## wurtzite GaN, magnesium dopant on a gallium site, charge 0, spin 1/2, about C1 symmetry, nucleus: Ga with 4 N at 1.91 to 1.96 Å, 1.91 Å from the atom with the most spin, mean of 2 alike, the higher in isotropic coupling's size of 2 such
DD-PBE0 on HSE06 geometries results
remark: may not be the lowest state of this charge; the cell is far too small for this state
C_Q(⁶⁹Ga): -11.0 MHz
spin-up minus spin-down electron count in the atom's Voronoi cell: -0.001 electrons